Formula; Symmetry; System; Functional; Remark; Defect formation energy [eV]
AlB2-type MgB2; P6/mmm; neutral H interstitial, 24-atom cell, B-rich; MACE-MPA-0 (machine-learned potential); -; 0.56
Si4GeC3; P-43m; neutral V_C, vs. pure elements, 32 atoms/cell; DFT (LDA); doubtful: it includes the strain energy of another functional's geometry; -0.84
Sc5InN6; P-3m1; neutral V_N (site 1 of 3), vs. pure elements, 48 atoms/cell; LAK; doubtful: it includes the strain energy of another functional's geometry; 4.11
lithium aluminium oxide; P41212; neutral O_i, vs. pure elements, 32 atoms/cell; MACE-MPA-0 (machine-learned potential); -; 1.38
In4AsP3; P-43m; neutral P vacancy, 32-atom cell, from the pure elements; DFT (r2SCAN); -; 2.84
AgCu7O4; P2/m; neutral Ag interstitial, 24-atom cell, from the pure elements; PET-OMat-S (machine-learned potential); -; 1.67
HfSn2GeO8; Pm; neutral O vacancy (site 2 of 8), 24-atom cell, from the pure elements; DFT-PBE; doubtful; 3.87
InGaBAs3; P3m1; neutral Ga_In, vs. pure elements, 24 atoms/cell; AM05; doubtful: it includes the strain energy of another functional's geometry; -0.46
FeSi-type cobalt monogermanide; -; neutral V_Co, in the cobalt-rich limit, using a cell of 32 atoms; SevenNet-l3i5 (machine-learned potential); -; 0.68
BaPbSn2O6; Amm2; neutral Pb_Sn, vs. pure elements, 30 atoms/cell; DFT-PBE; -; 2.67
Heusler LiPd2Ga; Fm-3m; neutral Pd vacancy, 32-atom cell, from the pure elements; PET-OMat-S (machine-learned potential); -; 1.43
ordered Hf1.5Zr0.5Mo0.5W0.5N3; R3; neutral V_Mo, vs. pure elements, 48 atoms/cell; PET-OMat-S (machine-learned potential); doubtful: the cell's symmetry or starting geometry may have kept it from a lower structure; -0.27
ilmenite-type magnesium metagermanate; -; neutral V_O, vs. pure elements, 40 atoms/cell; PW91; doubtful: it includes the strain energy of another functional's geometry; 4.69
ordered Al0.75In0.25N; Pm-3m; neutral V_Al, vs. pure elements, 32 atoms/cell; PBE+D3(BJ); doubtful: it includes the strain energy of another functional's geometry; 5.58
YTiGe; P4/nmm; neutral Y_i, vs. pure elements, 24 atoms/cell; MACE-MPA-0 (machine-learned potential); -; 4.08
ordered Al1.5Ga0.5O3; Cm; neutral V_Al (site 1 of 3), vs. pure elements, 30 atoms/cell; DFT-PBEsol; -; 12.76